Simulation summary

1. amorphous SiO2 surface with a Si-CH3 density of 4.1 nm⁻², reaction HfCl4 → HfCl3* + Cl*, 1.45 nm² supercell, gas pressure 10 Pa: transition-state theory on r²SCAN+rVV10 (remark: this method missed its lab check on sticking probabilities; an unconfirmed saddle; may include the release of crowding strain; one patch of a glass that a learned potential made; the slab may have a lower form; with estimated vibrations) log10 of the prefactor of the reaction from the adsorbed state in s⁻¹ at 250 °C 13.2, decadic logarithm of the rate coefficient in s⁻¹ for reaction out of the adsorbed state at 250 °C -5.8
2. clean (110) facet of W, reaction Mo(NtBu)2(NMe2)2 → Mo(NtBu)2(NMe2)* + NMe2* (Mo(NtBu)2(NMe2)2 = bis(tert-butylimido)bis(dimethylamido)molybdenum) at a full inhibitor layer of pyridine (bound by pyridine → C5H4N* + ½ H2; 4.7 per nm²), 1.48 nm² supercell, gas pressure 10 Pa: transition-state theory on r²SCAN+rVV10 (remark: not checked against measurements; a structure isn't fully relaxed; from a constrained structure, not a true saddle; with estimated vibrations) log10 of the prefactor of the reaction from the adsorbed state in s⁻¹ at 250 °C 9.3, decadic logarithm of the rate coefficient in s⁻¹ for reaction out of the adsorbed state at 250 °C -59.5
3. bare Ru(0001), reaction AlMe2(OiPr) → AlMe(OiPr)* + Me* (AlMe2(OiPr) = isopropoxodimethylaluminium) at a full inhibitor layer of acetic acid (bound by AcOH → C2H3O2* + ½ H2; 7.6 per nm²), less one molecule per cell,, 1.57 nm² cell, gas at 10 Pa: transition-state theory on r²SCAN+rVV10 (remark: not checked against measurements; from a constrained structure, not a true saddle; with estimated vibrations) log10 of the prefactor of the reaction from the adsorbed state in s⁻¹ at 250 °C 13.1, decadic logarithm of the rate coefficient in s⁻¹ for reaction out of the adsorbed state at 250 °C 5.2
4. a-Si3N4 with 4.3 NH2/nm² and 4.3 NH/nm², reaction N-H* + Ru(C6H6)(chd) → N-Ru(C6H6)(chd·H)* (Ru(C6H6)(chd) = (benzene)(1,3-cyclohexadiene)ruthenium) at a full inhibitor layer of acetylacetone (enol) (bound by Hacac + NH2* → C5H7O2* + NH3; 3.4 per nm²), less one molecule per cell,, 1.16 nm² supercell, gas pressure 10 Pa: transition-state theory on r²SCAN+rVV10 (remark: not checked against measurements; a spectator ligand has slipped on or left its metal; an unconfirmed saddle; its edge-sharing tetrahedra may be unusually reactive; one patch of a glass that a learned potential made; the slab has a lower form; with estimated vibrations) log10 of the prefactor of the reaction from the adsorbed state in s⁻¹ at 250 °C 13.3, decadic logarithm of the rate coefficient in s⁻¹ for reaction out of the adsorbed state at 250 °C -11.0